Ca7SeBr12 (R-3) was studied in r2SCAN+rVV10 shifted to the HSE06 gap, where its direct absorption edge (α = 1 μm⁻¹) equals 5.47 eV, its calculated onset energy in excess of the band gap Eg equals 0.10 eV, its direct absorption edge (α = 10 μm⁻¹) equals 5.67 eV, its direct absorption coefficient at 589 nm equals 0.00 per μm and its ideal PCE at 0.5 μm absorber thickness (direct transitions only) equals 0.0 %.
the barium zirconium oxide Ba4Zr3O10 (I4/mmm) was studied in r2SCAN shifted to the HSE06 gap, where its direct absorption edge (α = 1 μm⁻¹) equals 5.16 eV, its calculated onset energy in excess of the band gap Eg equals 0.47 eV, its direct absorption edge (α = 10 μm⁻¹) equals 5.62 eV, its direct absorption coefficient at 589 nm equals 0.00 per μm and its ideal PCE at 0.5 μm absorber thickness (direct transitions only) equals 0.0 %.
Within r2SCAN+rVV10 shifted to the HSE06 gap, C12H8MnN10 (P-1) is found to have a direct absorption edge (α = 1 μm⁻¹) of 3.55 eV, a calculated onset energy in excess of the band gap Eg of 0.49 eV, a direct absorption edge (α = 10 μm⁻¹) of 5.55 eV, a direct absorption coefficient at 589 nm of 0.00 per μm and an ideal PCE at 0.5 μm absorber thickness (direct transitions only) of 1.1 %.
Within r2SCAN+rVV10 shifted to the HSE06 gap, BiBrCl4 (C2/c) is found to have a direct absorption edge (α = 1 μm⁻¹) of 3.77 eV, a calculated onset energy in excess of the band gap Eg of 0.23 eV, a direct absorption edge (α = 10 μm⁻¹) of 4.25 eV, a direct absorption coefficient at 589 nm of 0.00 per μm and an ideal PCE at 0.5 μm absorber thickness (direct transitions only) of 0.4 %.
the strontium tantalum oxide Sr3Ta2O8 (C2/c) was studied in r2SCAN shifted to the HSE06 gap, where its direct absorption edge (α = 1 μm⁻¹) equals 5.81 eV, its calculated onset energy in excess of the band gap Eg equals 0.20 eV, its direct absorption edge (α = 10 μm⁻¹) equals 6.16 eV, its direct absorption coefficient at 589 nm equals 0.00 per μm and its ideal PCE at 0.5 μm absorber thickness (direct transitions only) equals 0.0 %.
the strontium hafnium oxide Sr3Hf2O7 (Ccce) was studied in r2SCAN shifted to the HSE06 gap, where its direct absorption edge (α = 1 μm⁻¹) equals 5.79 eV, its calculated onset energy in excess of the band gap Eg equals 0.09 eV, its direct absorption edge (α = 10 μm⁻¹) equals 6.14 eV, its direct absorption coefficient at 589 nm equals 0.00 per μm and its ideal PCE at 0.5 μm absorber thickness (direct transitions only) equals 0.0 %.
C18H15Cl2N3O2 (P-1) was studied in r2SCAN+rVV10 shifted to the HSE06 gap, where its direct absorption edge (α = 1 μm⁻¹) equals 4.15 eV, its calculated onset energy in excess of the band gap Eg equals 0.04 eV, its direct absorption edge (α = 10 μm⁻¹) equals 4.17 eV, its direct absorption coefficient at 589 nm equals 0.00 per μm and its ideal PCE at 0.5 μm absorber thickness (direct transitions only) equals 0.0 %.
Within r2SCAN shifted to the HSE06 gap, CuTi2O2(PO4)2 (P21/c) is found to have a direct absorption edge (α = 1 μm⁻¹) of 4.73 eV, a calculated onset energy in excess of the band gap Eg of 0.76 eV, a direct absorption edge (α = 10 μm⁻¹) of 5.65 eV, a direct absorption coefficient at 589 nm of 0.00 per μm and an ideal PCE at 0.5 μm absorber thickness (direct transitions only) of 0.0 %.